According to r²SCAN0, orthorhombic CO2 (space group Pnma) (input space group Pnma, No. 62) has a computed direct gap Eg,dir of 9.565 eV.

According to r²SCANh, rhombohedral Pb2CdSnSe4 (space group R3m) has a computed direct gap Eg,dir of 0.862 eV.

At the HSE06 level, monoclinic Al4NP2As (space group Pm) (lattice fixed to that of Ga4NP2As) shows a computed direct gap Eg,dir of 0.440 eV.

According to HSE06, Pb3Mg2Se5 (space group R-3m) (+1% biaxial strain in the (11-20) plane) has a computed direct gap Eg,dir of 1.123 eV, a total energy per atom referenced to zero strain of 1.481 meV/atom and an average of the two in-plane principal stresses (tension taken as positive) of 0.943 GPa.

According to r²SCANh, monoclinic MgBeZn4S6 (space group Cm) has a computed direct gap Eg,dir of 3.887 eV.

At the r²SCAN+D4 level, monoclinic C8H7NS2 (space group P21) shows a computed direct gap Eg,dir of 1.498 eV.

According to evGW0@PBEsol, Pb5ZnSe6 (space group C2/m) (+1% uniaxial strain along [001]) has a computed direct gap Eg,dir of 0.910 eV.

According to PBEsol, monoclinic ordered GeSe0.5Te0.5 (space group Cm) has a computed direct gap Eg,dir of 0.394 eV.